Computed values

Mg2SnGeO6 (space group Amm2), 2 + 2 superlattice by HSE06 => calculated bandgap 4.14 eV
tetragonal Pd4NiCu3 (space group P4/mmm) by HSE06 => calculated bandgap 0.00 eV
B1 ScN by vdW-DF-cx => calculated bandgap 0.00 eV; vs experiment: band gap = 0.9 eV
monoclinic BaSrCoGe (space group Pm), periodic 1/1 multilayer by HSE06 => calculated bandgap 0.00 eV
orthorhombic SrAuPb2 (space group Cmcm) by r2SCAN => calculated bandgap 0.00 eV
monoclinic MgZnPN3 (space group Cm), periodic 1/1 multilayer by HSE06 => calculated bandgap 4.28 eV
orthorhombic WPtRhCo (space group Pma2), periodic 2/2 multilayer by r2SCAN+rVV10 => calculated bandgap 0.00 eV
ZrTiSi4 (space group Amm2), 1 + 1 superlattice by vdW-DF2 => calculated bandgap 0.00 eV
Mo2IrCo (space group P4/mmm) by PBEsol => calculated bandgap 0.00 eV
orthorhombic Cd4MgHgSe4Te2 (space group Pmn2_1), periodic 2/2 multilayer by TPSSh => calculated bandgap 1.15 eV
tetragonal Rb2Cd2SbBi (space group P4mm) by r2SCAN => calculated bandgap 0.00 eV
monoclinic Sr2CaMgCd2Sb2As2 (space group Cm) by Hartree-Fock => calculated bandgap 5.63 eV
PbZnSeTe, 2D form, 2L, θ = 180°, Se atop Te by r2SCAN+D3(BJ) => calculated bandgap 1.36 eV
SrMgPH (space group P-6m2) by HSE06 (remark: doubtful: the cell's symmetry or starting geometry may have kept it from a lower structure) => calculated bandgap 2.32 eV
monoclinic Y2SnGe (space group C2/m), periodic 4/4 multilayer by HISS => calculated bandgap 0.00 eV
half-Heusler TmPtSb by HSE12 (remark: doubtful: the run may have ended in a false, metastable or unconverged electronic or spin state) => calculated bandgap 0.00 eV